We ran HSE06 on tetragonal CaIn6Sn [P4/mmm, no. 123] (remark: doubtful) and found that its electronic density of states near the Fermi level (within about 0.4 eV) is 0.378 states/eV per atom.
We ran vdW-DF-C09 on a Cu-on-Rh substitution (Cu_Rh) (next to 1 P) in tetragonal AsNi2PRh2 [P4mm, no. 99] (sublattice concentration 1/8) and found that its electronic density of states near the Fermi level (within about 0.4 eV) is 0.394 states/eV per atom.
We ran HSE06 on a W-on-vanadium substitution (W_V) in rhombohedral AlNb2V3 [R-3m, no. 166] (sublattice concentration 1/12) and found that its electronic density of states near the Fermi level (within about 0.4 eV) is 0.740 states/eV per atom.
We ran PBEsol on a vanadium-on-Mo substitution in cubic CrMoNbTa [F-43m, no. 216] (sublattice concentration 1/8) and found that its electronic density of states near the Fermi level (within about 0.4 eV) is 0.945 states/eV per atom.
When tetragonal Nb2Pd9Sb [P4/mmm, no. 123] is calculated with r²SCAN+SOC, the electronic density of states near the Fermi level (within about 0.4 eV) is 0.635 states/eV per atom.
We ran HSEsol on a neutral Si vacancy (V_Si) (6-fold site) in monoclinic OSi10Sr10 [C2/m, no. 12] (supercell size: 42 atoms) and found that its electronic density of states near the Fermi level (within about 0.4 eV) is 0.233 states/eV per atom.
We ran PBEsol on a Pb-on-In substitution (Pb_In) in tetragonal In2Ni4Sr [I4/mcm, no. 140] (sublattice concentration 1/8) and found that its electronic density of states near the Fermi level (within about 0.4 eV) is 0.917 states/eV per atom.
We ran HSE06 on a neutral Al-on-La antisite in La3RhAl3Ge2 [P31m] (27-atom cell) and found that its electronic density of states near the Fermi level (within about 0.4 eV) is 0.309 states/eV per atom.
When tetragonal Ge4Ni3Pd3Pt2Si4 [I4mm, no. 107] is calculated with SCAN+rVV10, the electronic density of states near the Fermi level (within about 0.4 eV) is 0.276 states/eV per atom.
When orthorhombic GeRu5Sc6 [Immm, no. 71] is calculated with optPBE-vdW, the electronic density of states near the Fermi level (within about 0.4 eV) is 0.453 states/eV per atom.
We ran AM05 on a neutral H interstitial (H_i) in cubic In2NSc6 [Fm-3m, no. 225] (supercell size: 36 atoms) and found that its electronic density of states near the Fermi level (within about 0.4 eV) is 0.911 states/eV per atom.
When rhombohedral Ga8Ru3Sc3Zn [R3m, no. 160] (middle dopant–dopant configuration) is calculated with PBEsol, the electronic density of states near the Fermi level (within about 0.4 eV) is 0.393 states/eV per atom.